Calculated properties

Compound & Case & Theory & Remark & Result \\
\hline
O vacancy close to the o-Hf$_{0.5}$Zr$_{0.5}$O$_2$(100)/a-SiO$_2$ heterointerface & at a depth of 0.3 Å in orthorhombic Hf$_{0.5}$Zr$_{0.5}$O$_2$, measured from interface 2 & r2SCAN meta-GGA & one site in one model; the defect moves or rebonds away from this site; the same calculation in HSE06 missed its lab check & (+2/0) charge transition level above the VBM of orthorhombic Hf$_{0.5}$Zr$_{0.5}$O$_2$ 3.04 eV \\
O vacancy with 2 H atoms added near the interface between orthorhombic Hf$_{0.5}$Zr$_{0.5}$O$_2$(100) and amorphous Al$_2$O$_3$ & 0.0 Å from interface 1 on the amorphous Al$_2$O$_3$ side & HSE06 hybrid DFT & one site in one model; the glass itself may hold the carrier; this method missed its lab check & (0/-2) charge transition level above the VBM of orthorhombic Hf$_{0.5}$Zr$_{0.5}$O$_2$ 5.24 eV \\